First-principles data

DFT (PBE) run on PdPt, (101) film, about 11 Å thick ({111} on the underlying cubic axes), with Ni for the outermost Pd finished: total magnetic moment per atom = 0.4 μ_B/atom
hybrid DFT (HSE06) run on BiSbSeTe2 [R3m], 2D sheet, 2-layer slab finished: computed band gap = 0.7 eV
PBEsol+D3(BJ) run on Sb4Se3S3 [P2/m] (remark: doubtful: it includes the strain energy of another functional's geometry) finished: formation energy from the elements = -0.3 eV atom⁻¹
vdW-DF-cx run on AgCl, (001)-oriented film, ~11 Å thick finished: ionisation energy = 5.5 eV